Computed values

[AM05] Zr2TaC2N [I4/mmm], W substituting for Zr, 1 in 10 (remark: doubtful: it includes the strain energy of another functional's geometry): ΔE_sub = 2.12 eV
[PBE] InAlPSb [R3m], Si atom occupying a P lattice site (SiP), 1 in 7 (remark: doubtful): ΔE_sub = 1.49 eV
[MACE-MPA-0 (machine-learned potential)] FeSb3 [Im-3], Bi atom occupying a Sb lattice site (BiSb), 1 in 24: ΔE_sub = 0.36 eV
[PBEsol] TaNbO5 [Pm], N atom occupying an O lattice site (NO) (next to 2 Ta), 1 in 20: ΔE_sub = 5.29 eV
[PBEsol] Cd4Hg2S5Se [Cm], Cl atom occupying a S lattice site (ClS) (site 1 of 5), 1 in 15: ΔE_sub = 0.16 eV
[MACE-MPA-0 (machine-learned potential)] InGaZnO4 [R3m], Ge atom occupying a Ga lattice site (GeGa), 1 in 4: ΔE_sub = 1.15 eV
[PBEsol] YNbO4 [P2/c], Ca atom occupying an Y lattice site (CaY), 1 in 4: ΔE_sub = 4.09 eV
[r²SCAN] VSe2 [P-3m1], As atom occupying a Se lattice site (As_Se), under +1.5% of biaxial strain in the (0001) plane, 1 in 16 (remark: doubtful: it includes the strain energy of another functional's geometry): ΔE_sub = 1.26 eV
[rev-vdW-DF2] Ga2SeS [P-6m2], Bi atom occupying a S lattice site (BiS), 1 in 8: ΔE_sub = 2.55 eV
[PBEsol] tetragonal perovskite SrHfO3, P atom occupying an O lattice site (PO) (6-fold site), 1 in 18: ΔE_sub = 7.69 eV
[PBE] GaAlSb2 [R3m], Zn atom occupying an Al lattice site (ZnAl), 1 in 7 (remark: doubtful: it includes the strain energy of another functional's geometry): ΔE_sub = 0.55 eV
[r2SCAN+D3(BJ)] WHf3Se8 [Pmm2], P atom occupying a Se lattice site (PSe) (site 2 of 4), 1 in 16 (remark: doubtful): ΔE_sub = 2.01 eV
[PET-MAD-S 1.6 (machine-learned potential)] SiGe [P3m1], Bi atom occupying a Ge lattice site (BiGe), 1 in 18: ΔE_sub = 1.45 eV
[rev-vdW-DF2] TaWS3Te [P3m1], Al atom occupying a W lattice site (AlW), 1 in 4: ΔE_sub = 1.42 eV
[PBEsol] Sc4AlN5 [R-3m], Hg atom occupying an Al lattice site (HgAl), 1 in 4: ΔE_sub = 6.75 eV
[r²SCAN] HfMo2 [Fd-3m], Nb atom occupying a Hf lattice site (NbHf), 1 in 8 (remark: doubtful: it includes the strain energy of another functional's geometry): ΔE_sub = 0.61 eV